Calculated properties

DFT-HSE06 gives an N atom (bonded to 3 Si at 1.74 to 1.87 Å; 3.5 Å from the defect's centre; 3.7 Å into the amorphous Si3N4 from the interface at the Ga face (0001) of GaN) at an N vacancy (charge -1; 5.3 Å into the amorphous Si3N4 from the interface at the N face (000-1) of GaN) in a stack of GaN/Si3N4 heterostructure formed on the polar surfaces of GaN (remark: one small model of the interface) an intrinsic-atomic-orbital (IAO) charge of N (ground state) of -1.09 e.